Simulation summary

r2SCAN on r2SCAN+rVV10 geometries run on pristine NiAl(110), Br atom (in Br3Si; bonded to Si; one of 2 alike) of reacted SiBr4 (split into Br3Si (on Al and Ni) and Br (on Al and Ni)), adsorption density 1.08 nm⁻² (remark: other products may be lower) finished: Bader effective charge of bromine in the ground state = -0.67 e, Q_Bader of Br (final state, incl. core-hole charge) = -0.03 e, increase in the adsorbate's Bader electron population with the core hole (an overestimate of the charge transfer) = 0.68, max–min spread in initial-state Br 3d5/2 chemical shifts among like atoms = 0.33 eV
r2SCAN on r2SCAN+rVV10 geometries run on clean (100) surface of silicon with p(2×2) ordering of buckled dimers, Br atom (in Br3Ti; bonded to Ti) of reacted TiBr4 (split into Br3Ti (on Si) and Br (on Si)), adsorption density 0.85 nm⁻² (remark: other products may be lower) finished: Bader effective charge of bromine in the ground state = -0.48 e
r2SCAN on r2SCAN+rVV10 geometries run on surface-hydroxylated (0001) α-Al2O3 (areal density of bridging OH = 15.3 nm⁻²), Br atom (no bond to the surface; accepting 3 H bonds from O) of reacted HBr (split into Br (with no bond to the surface) and H (on O)), adsorption density 0.73 nm⁻² (remark: other products may be lower) finished: Bader effective charge of bromine in the ground state = -0.73 e, Q_Bader of Br (final state, incl. core-hole charge) = 0.08 e, increase in the adsorbate's Bader electron population with the core hole (an overestimate of the charge transfer) = 0.18
r2SCAN on r2SCAN+rVV10 geometries run on Mo(110), with half a layer of O in threefold hollows (2×1), Br atom (bonded to Hf, and to Mo of the surface) of intact adsorbed HfBr4, coverage 0.89 per nm² (remark: partly dissociated, with a bond stretched by over 18%) finished: Bader effective charge of bromine in the ground state = -0.54 e, Q_Bader of Br (final state, incl. core-hole charge) = 0.01 e, increase in the adsorbate's Bader electron population with the core hole (an overestimate of the charge transfer) = 0.57
r²SCAN run on cubic Ir (Fm-3m), Br interstitial, lowest-energy site, Br coordinated by 4 Ir finished: partial charge on bromine from Bader analysis = 0.13 e, bromine atomic volume V from Bader partitioning = 11.8 Å3
r²SCAN run on cubic CdTe (F-43m), Br_Te at the (111) CTB, rotation-type twin, total supercell charge +1 finished: QTAIM charge of Br in the site adjacent to the fault plane = -0.62 e, nearest-neighbor distance of Br on the site nearest the fault plane = 2.984 Å, bromine Bader net charge away from the fault (bulk-like site) = -0.62 e, dNN(Br) far from the fault = 2.986 Å
r2SCAN on r2SCAN+rVV10 geometries run on gaseous tin tetrabromide (SnBr4), Br atom (bonded to Sn; one of 4 alike), isolated molecule finished: Bader effective charge of bromine in the ground state = -0.43 e, Q_Bader of Br (final state, incl. core-hole charge) = 0.19 e
r²SCAN run on cubic W (Im-3m), Br bound to a monovacancy, bromine with 14 W in its first coordination shell finished: partial charge on bromine from Bader analysis = -0.64 e, bromine atomic volume V from Bader partitioning = 16.7 Å3
r2SCAN on r2SCAN+rVV10 geometries run on Ru(0001)-(1×1)-H with H in all fcc hollows, Br atom (bonded to 3 Ru of the surface) of adsorbed atomic Br, adsorption density 0.99 nm⁻² (remark: a bond of the surface opens) finished: Bader effective charge of bromine in the ground state = -0.31 e, Q_Bader of Br (final state, incl. core-hole charge) = 0.06 e, increase in the adsorbate's Bader electron population with the core hole (an overestimate of the charge transfer) = 0.63
r2SCAN on r2SCAN+rVV10 geometries run on dried amorphous SiO2, with strained, exposed Si and 1.4 free OH per nm², Br atom (in Br3Hf; bonded to Hf; one of 2 alike) of reacted HfBr4 (split into Br3Hf (on O and Si) and Br (on Si)), coverage 0.69 per nm² (remark: one small patch, and a learned potential made the glass; the surface is metastable, as it has a lower form; other products may be lower) finished: Bader effective charge of bromine in the ground state = -0.63 e, Q_Bader of Br (final state, incl. core-hole charge) = 0.08 e, increase in the adsorbate's Bader electron population with the core hole (an overestimate of the charge transfer) = 0.18, max–min spread in initial-state Br 3d5/2 chemical shifts among like atoms = 0.30 eV
r2SCAN on r2SCAN+rVV10 geometries run on NH2/NH-terminated β-Si3N4(0001) with 6.0 NH2 nm⁻² and 6.0 NH nm⁻², Br atom (bonded to Hf; accepting 2 H bonds from N; one of 4 alike) of intact adsorbed HfBr4, adsorption density 0.67 nm⁻² finished: Bader effective charge of bromine in the ground state = -0.60 e, Q_Bader of Br (final state, incl. core-hole charge) = 0.08 e, increase in the adsorbate's Bader electron population with the core hole (an overestimate of the charge transfer) = 0.12, max–min spread in initial-state Br 3d5/2 chemical shifts among like atoms = 0.35 eV
r²SCAN run on orthorhombic Si2Ti (Fddd), bromine trapped by the titanium vacancy, 4 Ti and 10 Si neighbouring Br, after migration of one Si from its own sublattice to that of Ti finished: partial charge on bromine from Bader analysis = -0.70 e, bromine atomic volume V from Bader partitioning = 19.2 Å3
r2SCAN on r2SCAN+rVV10 geometries run on clean (-111) face of ZrO2 in the monoclinic phase, Br atom (bonded to Zr of the surface) of reacted HBr (split into Br (on Zr) and H (on O)), adsorption density 0.75 nm⁻² (remark: other products may be lower) finished: Bader effective charge of bromine in the ground state = -0.70 e, Q_Bader of Br (final state, incl. core-hole charge) = 0.04 e, increase in the adsorbate's Bader electron population with the core hole (an overestimate of the charge transfer) = 0.26
r2SCAN on r2SCAN+rVV10 geometries run on CoSi2(111) (bare, Si-Co-Si termination), Br atom (bonded to Si and Co of the surface) of reacted HBr (split into Br (on Co and Si) and H (on Co)), adsorption density 0.91 nm⁻² (remark: other products may be lower) finished: Bader effective charge of bromine in the ground state = -0.53 e, Q_Bader of Br (final state, incl. core-hole charge) = -0.02 e, increase in the adsorbate's Bader electron population with the core hole (an overestimate of the charge transfer) = 0.49